First-principles data

With r2SCAN+rVV10, we obtain for the band of the torsion of OH bonded to Si (the lower in wavenumber of 2 such; one mode per cell) at the reacting site after the step O-Ru(C5H5)(CO)2* + H2O → O-Ru(OH)(CO)2* + CpH (earlier: RuCpEt(CO)2 binds at O-H and loses Et as C2H6) on (101) surface of α-cristobalite SiO2 with 4.9 Q³ silanols/nm² (1.6 nm² per periodic cell) (remark: such values missed their lab check in r2SCAN+rVV10; the product may have lower forms; less sure, as it couples to atoms that were held) a harmonic wavenumber of 558 1/cm and a ν̃_harm with H replaced by ²H of 407 1/cm. With r2SCAN+rVV10, we obtain for the ZrB2(0001)/w-Al0.75Y0.25N(0001)/ZrB2(0001) junction in short circuit with Zr termination of both electrodes (t = 8 cation layers, ordered zigzag chains of minority cations, ZrB2 (AlB2 type) strained to film, monodomain, abrupt interfaces) (remark: the same calculation in HSE06 missed its lab check; the electrode is strained by up to 5.6%; carriers spilled into the film in r2SCAN+rVV10, so barriers and fields reflect a pinned band edge, not the interface) an electron barrier height for polarization directed away from the interface of -0.73 eV, an n-type Schottky barrier with polarisation pointing towards the interface of 1.54 eV, a p-type Schottky barrier with polarisation pointing away from the interface of 4.01 eV and a hole barrier height for polarization directed toward the interface of 1.73 eV.